Calculated properties

At the MACE-MPA-0 (machine-learned potential) level, Nb2Co3Ge (P6_3/mmc, hexagonal) shows an E_f of -0.32 eV atom⁻¹.
According to r2SCAN, MgHfZr (P2_1/m, monoclinic) (periodic 2/2 multilayer) has an E_f of 0.04 eV atom⁻¹.
At the PBEsol level, Hf2ZrTaW4Si4 (Amm2, orthorhombic) (periodic 1/1 multilayer) shows an E_f of -0.45 eV atom⁻¹.
According to r2SCAN, ordered Ba0.5Sr0.5MgO4 (C2, monoclinic) (periodic 1/1 multilayer) has an E_f of -1.83 eV atom⁻¹.